Calculated properties

cubic molybdenum (Mo) (Im$\bar{3}$m), germanium as a solute on the (110) face, unreconstructed vicinal (5 4 $\bar{1}$) surface, steps along [1$\bar{1}$1], terrace width 11.5 Å, one Ge per 8.1 Å of step length, Ge substituting for a step-edge Mo atom; GGA-PBEsol (remark: converged only to about 0.04 eV); work-function shift Δφ with respect to the clean surface: -0.01 eV